formula  system  functional  remark  common logarithm of the rate in s⁻¹ per empty site for crossing the barrier from the gas at 1 Torr and 25 °C  common logarithm of the rate in s⁻¹ per empty site for crossing the barrier from the gas at 1 Torr and 250 °C  common logarithm of the rate in s⁻¹ per empty site for crossing the barrier from the gas at 1 Torr and 600 °C  log10 of the rate constant in s⁻¹ for passage from the adsorbed state through the TS at 25 °C  log10 of the rate constant in s⁻¹ for passage from the adsorbed state through the TS at 250 °C
clean α-quartz SiO2(0001) with siloxane-bridge termination  etch step (*O)SiF3 + HF(g) → *OH + SiF4(g) (HF breaking the last Si-O back bond; once the site has reacted with 3 HF), supercell cross-section 1.44 nm²  transition-state theory on HSE06-D3(BJ)//r²SCAN+rVV10 with a ωB97M-V cluster correction  r2SCAN+rVV10 missed its lab check on barriers  -11.2  -5.5  -2.4  -4.4  2.7